First-principles data

crystal & symmetry & theory & result \\
\hline
Sr$_5$C$_2$Te & Cm & r²SCAN & formation energy -0.54 eV per atom \\
Mn4Ni9Al3B2 & R-3m & r²SCAN & net magnetic moment 0.00 μB per atom \\